Simulation summary

[r2SCAN meta-GGA] an O vacancy with added NH near the interface of amorphous La2O3 on amorphous SiO2, 0.5 Å into the amorphous La2O3 from interface 1 (remark: one site in one model; one charge is only metastable; the glass itself may hold the carrier; the passivant doesn't stay bonded at the defect; a lower electronic state wasn't relaxed; includes a wider rearrangement of the stack; involves a charge at which the stack's own anions bond to each other; an unsure charge correction; its depth differs with its charge; the same calculation in HSE06 missed its lab check): (+6/+5) charge transition level above the a-La2O3 VBM = -0.31 eV